First-principles data

When TiTa2C2 [C2/c] is calculated with r2SCAN, the density of states within about 0.2 eV of the Fermi energy is 0.509 states/eV per atom.
When the neutral hydrogen interstitial (H_{i}) in La2Pd3Ga4Sn [P-4m2] (30-atom cell, from the pure elements) is calculated with HSE06 (remark: doubtful: it includes the strain energy of another functional's geometry), the E_f is -0.09 eV.
We ran LAK on a neutral nickel vacancy (V_{Ni}) (site 2 of 8) in γ-Ni31Si12 (43-atom cell, Si-rich) (remark: doubtful: it includes the strain energy of another functional's geometry) and found that its E_f is 0.54 eV.
When a neutral Cd interstitial in Cd5B3O9Cl [Cm] (36-atom cell) is calculated with PBEsol, the largest atomic shift in the host crystal is 1.068 Å.